Calculated properties

DFT-r2SCAN run on amorphous oxide of In and Zn in the atomic ratio 1:3, Zn atom (bonded to 4 O; 1.95 Å from the defect) at an O vacancy (charge +2; the missing O was bonded to 4 Zn; nearest metals Zn at 1.9 Å, Zn at 2.1 Å, Zn at 2.4 Å, Zn at 2.9 Å and Zn at 2.9 Å) (remark: such values missed their lab check; a learned potential made the glass; the sign means little, as η is near 1) finished: C_Q(⁶⁷Zn) = 20.3 MHz, asymmetry ηQ of the quadrupole coupling tensor = 0.99
DFT-r2SCAN run on amorphous oxide of In and Zn in the atomic ratio 1:2, Zn atom (bonded to 4 O; 3.54 Å from the defect) at interstitial H (charge +1; as a hydroxyl; nearest metals Zn at 2.4 Å, Zn at 2.4 Å, Zn at 2.5 Å, Zn at 2.6 Å and In at 2.8 Å) (remark: such values missed their lab check; a learned potential made the glass) finished: C_Q(⁶⁷Zn) = 25.1 MHz, asymmetry ηQ of the quadrupole coupling tensor = 0.46